Simulation summary

Compound; System; Method; Remark; Result
amorphous InGaZnO4 (cooled at 270 K/ps); "Zn atom (bonded to 3 O; 3.95 Å from the defect) at an O vacancy (charge 0; the missing O was bonded to 1 Ga and 2 Zn; nearest metals Ga at 1.5 Å, Zn at 1.7 Å, Zn at 1.9 Å, Ga at 2.7 Å and Ga at 2.7 Å)"; HSE06 on r2SCAN geometries; "such values missed their lab check; a learned potential made the glass; includes a lasting rearrangement of the glass"; C_Q (e²qQ/h) of ⁶⁷Zn -55.1 MHz
gaseous Al(O2CH)3; name: tris(formato)aluminium; CCSD(T)//ωB97X-D3(BJ); "not checked against measurements; the ion is at best metastable"; "AEA with rearrangement upon electron attachment -0.08 eV; E(neutral) − E(anion) at the rearranged anion geometry 2.43 eV"